{"compound": "2H-MoTe2 (P63/mmc) with Zr on 4.17% of the Mo sites (5.4×10²⁰ cm⁻³)", "system": "bulk layered crystal, periodic array of neutral dopants, at the undoped r2SCAN+rVV10 lattice, site symmetry mm2, no spin-orbit coupling", "method": "TASK on r²SCAN+rVV10 geometries", "remark": "not checked against measurements; another form is close in energy, and other methods may prefer it", "calculated mean in-gap impurity-band position ⟨EIB⟩ − E_VBM (minority spin) [eV]": 0.23, "calculated minimum energy E_min of the impurity-derived minority-spin gap states (vs. VBM) [eV]": 0.20, "calculated top of the minority-spin in-gap impurity band relative to the VBM [eV]": 0.30, "occupancy of the minority-spin in-gap impurity band [%]": 0.0, "proportion of the impurity-induced minority-spin gap states residing on zirconium [%]": 8, "contribution from the neighbours of Zr to the impurity band in the band gap (minority spin) [%]": 7}
{"compound": "2H-stacked MoSe2 (P63/mmc) in which tin substitutes for 4.17% of the molybdenum atoms (impurity density 6.7×10²⁰ cm⁻³)", "system": "layered bulk, neutral dopants in a periodic supercell, undoped r2SCAN+rVV10 lattice parameters, without SOC", "method": "TASK on r²SCAN+rVV10 geometries", "remark": "not checked against measurements", "calculated mean in-gap impurity-band position ⟨EIB⟩ − E_VBM (minority spin) [eV]": 0.36, "calculated minimum energy E_min of the impurity-derived minority-spin gap states (vs. VBM) [eV]": 0.03, "calculated top of the minority-spin in-gap impurity band relative to the VBM [eV]": 0.54, "occupancy of the minority-spin in-gap impurity band [%]": 33, "proportion of the impurity-induced minority-spin gap states residing on tin [%]": 2, "contribution from the neighbours of Sn to the impurity band in the band gap (minority spin) [%]": 6}
{"compound": "InAlP2(P-4m2):Ge_P 3.12%, 6.8×10²⁰ cm⁻³", "system": "ordered alloy, neutral dopants in a periodic supercell, undoped r2SCAN lattice parameters, without SOC", "method": "LAK on r²SCAN geometries", "remark": "not checked against measurements", "calculated mean in-gap impurity-band position ⟨EIB⟩ − E_VBM (minority spin) [eV]": 0.66, "calculated minimum energy E_min of the impurity-derived minority-spin gap states (vs. VBM) [eV]": 0.57, "calculated top of the minority-spin in-gap impurity band relative to the VBM [eV]": 0.81, "occupancy of the minority-spin in-gap impurity band [%]": 0.0, "proportion of the impurity-induced minority-spin gap states residing on germanium [%]": 28, "contribution from the neighbours of Ge to the impurity band in the band gap (minority spin) [%]": 28}